{"formula": "Cd3Hg2SeTe4", "sg": "R3m", "xc": "hybrid DFT (HSE06)", "theoretical smallest valence-to-conduction band gap at the same k-point [eV]": 0.521}
{"formula": "Ca4SeTe3", "sg": "#65", "case": "-3% uniaxial strain along [010]", "xc": "DFT (PBEsol)", "theoretical smallest valence-to-conduction band gap at the same k-point [eV]": 1.277}
{"formula": "Rb2AuBr", "sg": "#63", "case": "on the lattice of Rb2AuCl", "xc": "hybrid DFT (HSE06)", "theoretical smallest valence-to-conduction band gap at the same k-point [eV]": 0.795}
{"formula": "In2Ga2AsP3", "sg": "#160", "case": "at 2 GPa", "xc": "hybrid DFT (HSE06)", "theoretical smallest valence-to-conduction band gap at the same k-point [eV]": 0.814}
{"formula": "ZrSnGe2O8", "sg": "#44", "xc": "HSEsol", "theoretical smallest valence-to-conduction band gap at the same k-point [eV]": 3.383}
{"formula": "hexagonal diamond Si", "sg": "P63/mmc", "case": "+3% biaxial strain in the (10-10) plane", "xc": "GFN1-xTB (tight binding)", "theoretical smallest valence-to-conduction band gap at the same k-point [eV]": 0.775, "experimental value": "unstrained Si (phase not stated): smallest direct gap = 3.4 eV (4 K)"}
{"formula": "In2AlN3", "sg": "#119", "case": "+0.75% biaxial strain in the (001) plane", "xc": "r2SCAN-L", "theoretical smallest valence-to-conduction band gap at the same k-point [eV]": 0.619}
{"formula": "In2Al5P3Sb4", "sg": "#160", "xc": "r2SCAN+D3(BJ)", "theoretical smallest valence-to-conduction band gap at the same k-point [eV]": 0.254}
{"formula": "Rb2Sb2STe2Se", "sg": "#1", "xc": "hybrid DFT (HSE06)", "theoretical smallest valence-to-conduction band gap at the same k-point [eV]": 1.966}
{"formula": "Na8SF6", "sg": "R-3", "xc": "B3LYP+SOC", "theoretical smallest valence-to-conduction band gap at the same k-point [eV]": 4.310}
{"formula": "C5H3ClN2O2", "sg": "P1", "case": "at 4 GPa", "xc": "HSE06+D3(BJ)", "theoretical smallest valence-to-conduction band gap at the same k-point [eV]": 3.669}
{"formula": "AgInCl4", "sg": "#82", "case": "at 1.5 GPa", "xc": "DD-r2SCANH", "theoretical smallest valence-to-conduction band gap at the same k-point [eV]": 5.364}
{"formula": "strontium aluminosilicate (SrAl2Si2O8)", "sg": "#147", "case": "on the lattice of BaAl2Si2O8", "xc": "MS2", "theoretical smallest valence-to-conduction band gap at the same k-point [eV]": 5.140}
{"formula": "GeSn3O8", "sg": "#12", "case": "on the lattice of HfSn3O8", "xc": "DFT (r2SCAN)", "theoretical smallest valence-to-conduction band gap at the same k-point [eV]": 0.905}
{"formula": "Na5HBr3F", "sg": "Cm", "xc": "RS-DDH", "theoretical smallest valence-to-conduction band gap at the same k-point [eV]": 7.168}
{"formula": "CaInO2Br", "sg": "C2/m", "xc": "MN15-L", "theoretical smallest valence-to-conduction band gap at the same k-point [eV]": 3.478}
{"formula": "ZnCd2Al3Bi3Te3", "sg": "#8", "xc": "HSE12", "theoretical smallest valence-to-conduction band gap at the same k-point [eV]": 0.938}
{"formula": "potassium hexafluorophosphate (KPF6)", "sg": "#148", "xc": "DFT (PBEsol)", "theoretical smallest valence-to-conduction band gap at the same k-point [eV]": 7.266}
{"formula": "AgAlSSe", "sg": "#6", "xc": "rVV10", "remark": "doubtful: the gap is so narrow that the bands may be crossed or inverted", "theoretical smallest valence-to-conduction band gap at the same k-point [eV]": 0.124}
{"formula": "gallium orthovanadate (GaVO4)", "sg": "#82", "case": "at 4 GPa", "xc": "hybrid DFT (HSE06)", "theoretical smallest valence-to-conduction band gap at the same k-point [eV]": 5.087}
{"formula": "aluminium nitride (AlN)", "case": "+2% uniaxial strain along [0001]", "xc": "hybrid DFT (HSE06)", "theoretical smallest valence-to-conduction band gap at the same k-point [eV]": 5.599, "experimental value": "unstrained AlN (wurtzite, P63mc): band gap = 6.2 eV (298 K)"}
{"formula": "GaAl4P5", "sg": "#119", "case": "on the lattice of GaAl4As5", "xc": "hybrid DFT (HSE06)", "theoretical smallest valence-to-conduction band gap at the same k-point [eV]": 2.508}
{"formula": "CdZn7S5Se3", "sg": "#156", "case": "on the lattice of MgZn7S5Se3", "xc": "hybrid DFT (HSE06)", "theoretical smallest valence-to-conduction band gap at the same k-point [eV]": 1.942}
{"formula": "Y3AgO6", "sg": "#10", "xc": "DD-PBE0+SOC", "theoretical smallest valence-to-conduction band gap at the same k-point [eV]": 2.787}
{"formula": "ScSbO4", "sg": "#13", "xc": "hybrid DFT (HSE06)", "theoretical smallest valence-to-conduction band gap at the same k-point [eV]": 4.801}
{"formula": "CsTlCu2Br3Cl", "sg": "#1", "case": "+2.4% biaxial strain in the (001) plane, other dimensions held", "xc": "hybrid DFT (HSE06)", "theoretical smallest valence-to-conduction band gap at the same k-point [eV]": 3.964}
{"formula": "SnGeSe4", "sg": "#112", "xc": "PBEsol0", "theoretical smallest valence-to-conduction band gap at the same k-point [eV]": 1.765}
{"formula": "Al3P2Sb", "sg": "#115", "xc": "hybrid DFT (HSE06)", "theoretical smallest valence-to-conduction band gap at the same k-point [eV]": 1.259}
{"formula": "RbNaCdS2", "sg": "I-4m2", "xc": "rSCAN", "theoretical smallest valence-to-conduction band gap at the same k-point [eV]": 2.008}
{"formula": "HfTiSi2O8", "sg": "#119", "case": "on the lattice of HfSnSi2O8", "xc": "DFT (LDA)", "theoretical smallest valence-to-conduction band gap at the same k-point [eV]": 2.591}
{"formula": "calcium indium oxide (CaIn2O4)", "sg": "#11", "xc": "DFT (LDA)", "theoretical smallest valence-to-conduction band gap at the same k-point [eV]": 2.176, "experimental value": "CaIn2O4 (Pnma): band gap = 3.2 eV (powder, approximate, RuO2-loaded photocatalyst)"}
{"formula": "B2Cl3I3", "sg": "#6", "case": "at 3 GPa", "xc": "HSE06+D3", "theoretical smallest valence-to-conduction band gap at the same k-point [eV]": 3.765}